Calculated properties

Mo2 S2 Se4 W1 [Cm], biaxial ε<sub>∥</sub> = -3.6%, (001) plane by PET-OMAD-S+D3(BJ) (machine-learned potential) → strain energy 25.77 meV per atom, average in-plane normal stress (+ tensile, − compressive) -7.160 GPa
TlI-type tin monosulfide, biaxial ε<sub>∥</sub> = +1%, (001) plane by GGA-PBEsol → strain energy 0.950 meV per atom, average in-plane normal stress (+ tensile, − compressive) 0.705 GPa
Ti-Al compound TiAl<sub>2</sub> [Cmmm], applied [001]–[010] shear of +4.5% by MACE-MPA-0 (machine-learned potential) → strain energy 9.926 meV per atom, shearing stress (τ) 4.491 GPa
cesium hexafluoroplatinate(IV) [P-3m1], applied [1-100]–[11-20] shear of +1.5% by r²SCAN → strain energy 0.182 meV per atom, shearing stress (τ) 0.210 GPa
Li2 Mg1 Na2 Te4 Zn1 [Cm], under uniaxial strain of +2.4% in the [010] direction by PET-OMAD-S (machine-learned potential) → strain energy 1.798 meV per atom, σ (uniaxial, tension positive) 0.910 GPa
Pb7 S3 Se3 Te1 [R3m], biaxial ε<sub>∥</sub> = -1%, (0001) plane by SevenNet-0 (machine-learned potential) → strain energy 0.975 meV per atom, average in-plane normal stress (+ tensile, − compressive) -0.533 GPa
CdHg4Se3STe [C2221], -1% biaxial strain in the (010) plane by Stillinger-Weber (force field) → strain energy 1.103 meV per atom, average in-plane normal stress (+ tensile, − compressive) -0.627 GPa
Ca2Al2Te5 [P-3m1], -0.8% biaxial strain in the (0001) plane by r2SCAN+D3(BJ) → strain energy 1.027 meV per atom, average in-plane normal stress (+ tensile, − compressive) -0.625 GPa
copper silver aluminum telluride CuAgAl<sub>2</sub>Te<sub>4</sub> [P1], biaxially strained by +3% in the (001) plane, cell otherwise fixed by SevenNet-0 (machine-learned potential) → strain energy 15.07 meV per atom, average in-plane normal stress (+ tensile, − compressive) 2.512 GPa
Zn-Bi compound ZnBi<sub>2</sub> [P-3m1], applied [1-100]–[0001] shear of +5.4% by optB88-vdW (remark: doubtful) → strain energy -0.353 meV per atom
β-quartz silica, under uniaxial strain of +1.6% in the [0001] direction by BKS (force field) → strain energy 1.158 meV per atom, σ (uniaxial, tension positive) 1.714 GPa
Ni2Au3CuSn6 [P-31m], +1% biaxial strain in the (0001) plane by GGA-PBEsol → strain energy 1.582 meV per atom, average in-plane normal stress (+ tensile, − compressive) 1.543 GPa
Ti-Co compound TiCo<sub>8</sub> [I4/mmm], uniaxial [001] strain of -2.4%, laterally clamped by PET-OMat-S (machine-learned potential) → strain energy 4.990 meV per atom, σ (uniaxial, tension positive) -5.948 GPa
Au1 Co1 In6 Ni1 Pd1 [Pm], biaxial ε<sub>∥</sub> = -3%, (001) plane by PET-OMat-S (machine-learned potential) → strain energy 16.05 meV per atom, average in-plane normal stress (+ tensile, − compressive) -4.383 GPa
Ba2IrO4 [I4/mmm], +2% biaxial strain in the (001) plane by PET-OMat-S (machine-learned potential) → strain energy 7.908 meV per atom, average in-plane normal stress (+ tensile, − compressive) 3.707 GPa
Co-Ag-Cu compound CoAgCu<sub>3</sub> [R3m], biaxial ε<sub>∥</sub> = -3%, (0001) plane by GGA-PBEsol (remark: doubtful: two programs disagree under PBEsol) → strain energy 26.14 meV per atom
yttrium scandium gallium nitride YSc<sub>4</sub>GaN<sub>6</sub> [P2/m], under uniaxial strain of +3% in the [100] direction by SevenNet-l3i5 (machine-learned potential) → strain energy 9.155 meV per atom, σ (uniaxial, tension positive) 8.056 GPa
Mg5PdIn2 [I4/mmm], +0.5% biaxial strain in the (001) plane by mBEEF → strain energy 0.365 meV per atom, average in-plane normal stress (+ tensile, − compressive) 0.464 GPa
strontium magnesium phosphide Sr<sub>3</sub>Mg<sub>2</sub>P<sub>4</sub> [C2/m], biaxially strained by +2% in the (100) plane, cell otherwise fixed by GGA-PBEsol → strain energy 6.998 meV per atom, average in-plane normal stress (+ tensile, − compressive) 2.357 GPa
calcium magnesium gold phosphide Ca<sub>3</sub>Mg<sub>2</sub>Au<sub>2</sub>P<sub>4</sub> [P-3m1], applied [0001]–[1-100] shear of +3.6% by GGA-PBEsol → strain energy 3.167 meV per atom, shearing stress (τ) 1.362 GPa
nevskite (bismuth monoselenide), under uniaxial strain of -1.5% in the [1-100] direction by SevenNet-l3i5+D3(BJ) (machine-learned potential) → strain energy 0.622 meV per atom, σ (uniaxial, tension positive) -0.443 GPa
VGe2 [P6222], +2% biaxial strain in the (0001) plane, other dimensions held by MACE-MPA-0 (machine-learned potential) → strain energy 11.69 meV per atom, average in-plane normal stress (+ tensile, − compressive) 6.030 GPa
potassium technetium chloride KTcCl<sub>6</sub> [R-3m], applied [1-100]–[11-20] shear of +2.25% by PET-MAD-S 1.6 (machine-learned potential) → strain energy 0.182 meV per atom, shearing stress (τ) 0.070 GPa
Cl1 Cs1 Ge1 O6 [P312], under uniaxial strain of -1.6% in the [11-20] direction by r²SCAN → strain energy 2.015 meV per atom, σ (uniaxial, tension positive) -2.481 GPa
As1 Au2 P1 Sr2 [P-6m2], under uniaxial strain of +1.2% in the [11-20] direction by GAM → strain energy 0.915 meV per atom, σ (uniaxial, tension positive) 1.096 GPa
triclinic silver dimolybdate, biaxial ε<sub>∥</sub> = +2%, (100) plane by r2SCAN+rVV10 → strain energy 2.622 meV per atom, average in-plane normal stress (+ tensile, − compressive) 1.550 GPa
potassium calcium niobium oxide KCaNb<sub>2</sub>O<sub>6</sub> [Cmmm], applied [010]–[001] shear of +1.5% by SevenNet-0 (machine-learned potential) → strain energy 0.541 meV per atom, shearing stress (τ) 0.879 GPa
Al3 Ga4 P3 Sb4 [R3m], biaxial ε<sub>∥</sub> = +1.6%, (0001) plane by r²SCAN → strain energy 5.389 meV per atom, average in-plane normal stress (+ tensile, − compressive) 2.145 GPa
iridium tetrafluoride [Fdd2], biaxial ε<sub>∥</sub> = -0.5%, (100) plane by MACE-MPA-0 (machine-learned potential) (remark: doubtful: it relaxed to a cell whose proportions differ from the given one's by over 8%) → strain energy 0.073 meV per atom, average in-plane normal stress (+ tensile, − compressive) -0.163 GPa
Hg3 S2 Se2 Zn1 [P3m1], uniaxial [1-100] strain of +1%, laterally clamped by r²SCAN → strain energy 0.514 meV per atom, σ (uniaxial, tension positive) 0.703 GPa
iron nickel boride FeNi<sub>7</sub>B<sub>4</sub> [Cmm2], applied [001]–[010] shear of +4.5% by HSE (remark: doubtful) → strain energy 5.874 meV per atom, shearing stress (τ) 4.739 GPa
rutile vanadium dioxide, under uniaxial strain of -1.5% in the [110] direction by MACE-MPA-0 (machine-learned potential) → strain energy 2.177 meV per atom, σ (uniaxial, tension positive) -4.549 GPa